Compound & Symmetry & System & Theory & Calculated minimum vertical band gap [eV] & lab value \\
\hline
PdSeO4 & C2/c & +2.4% shear strain between [100] and [010] & PBE0@PBE & 4.036 & - \\
GaBP$_2$ & R3m & (0001) in-plane biaxial strain of -3% & HSEsol & 2.200 & - \\
Al$_2$YLaO$_6$ & I-42m & (100) in-plane biaxial strain of +3% & PBE0@PBE & 5.873 & - \\
barium disulfide & Cmce & - & PBEsol+D3(BJ) & 1.921 & - \\
PbTeO3 & P21/m & - & r²SCANh & 3.191 & - \\
SnMgO$_2$ & P4mm & in the unit cell of CdSnO$_2$ & PBEsol0 & 3.168 & - \\
Sr2PtTeO6 & I4/m & - & HSE06@PBE & 0.419 & - \\
lime (CaO) & - & (001) in-plane biaxial strain of +3% & HSE & 5.616 & unstrained CaO (NaCl structure, Fm-3m): smallest direct gap = 6.88 eV (2 K, at X) \\
gallium(II) telluride & - & 2D slab, in the unit cell of GaSe & GGA-PBE & 2.186 & - \\
GeZrO$_4$ & P-4m2 & - & r²SCAN & 1.377 & - \\
MgGe2ZrO5 & P3m1 & -0.75% biaxial strain in the (0001) plane & rVV10 & 1.019 & - \\
zincblende cadmium telluride & F-43m & (001) in-plane biaxial strain of -2% & PBE0 & 2.051 & unstrained CdTe (cubic, F-43m): band gap = 1.44 eV (direct) \\